First-principles data

At the BEEF-vdW level, La2Ag4ZnGa3 (P-4m2) shows a D(E) averaged from about 0.4 eV below to about 0.4 eV above E_F of 0.676 states/eV per atom.
According to mBEEF, the (110) surface of Mg3ZrAu2 (Pmc2_1) (12.1 Å thin film) (remark: doubtful: it includes the strain energy of another functional's geometry) has a surface energy per unit area of 1.32 J m-2.
At the HSE06 hybrid DFT level, a neutral missing Mg atom (V_Mg) in Mg2Sc3Ag (P4/mmm) (periodic cell with 24 atoms) shows a D(E) averaged from about 0.4 eV below to about 0.4 eV above E_F of 0.732 states/eV per atom.
At the r2SCAN meta-GGA level, Y2Ru4BCP2 (C2/m) shows a D(E) averaged from about 0.4 eV below to about 0.4 eV above E_F of 0.420 states/eV per atom and an enthalpy of mixing ΔH_mix from the Cmcm end members YRu2CP and YRu2BP of -1.463 meV/atom.
At the GGA-PBEsol level, Sr2CoCuP2 (P-6m2) shows a lowest optical phonon frequency at Γ (imaginary shown as negative) of 92.97 1/cm.
At the HSE06+D3 level, a freestanding sheet of SiAsS (P-1) (1 monolayer) shows a conduction-band effective mass of 0.31 m_e.
At the optB88-vdW level, a sheet of Sn4PtS5Se5 (Cm) (2 layers) (remark: doubtful) shows an EA of 5.20 eV.
According to r2SCAN meta-GGA, RhPt3 (Fmmm) has a unit-cell edge length a of 5.520 Å, a cell parameter along the b axis of 5.527 Å, a unit-cell edge length c of 7.812 Å, a mass per unit volume of 19.18 g/cm³, an average distance from each atom to its closest neighbor of 2.760 Å and an average distance d_avg from Pt to the 12 nearest atoms of 2.762 Å.